r²SCAN+rVV10 gives anatase TiO2 (101) (bulk I41/amd, free-standing slab, 6 cation layers) (2×1 surface cell, unpassivated surfaces, 2 Dy_Ti and 1 V_O per 39 Å² supercell, dopants in the first (outermost) cation layer) (remark: not checked against measurements) an average effective coordination number of Dy of 4.8, an average bond length around dysprosium of 2.223 angstrom, an average atoms-in-molecules (AIM) charge on dysprosium of 2.12 e, a shortest Dy–Dy distance of 3.74 angstrom, a closest Dy-to-O-vacancy distance of 0.66 angstrom and an average bond vector change in regions remote from the dopants of 0.02 angstrom.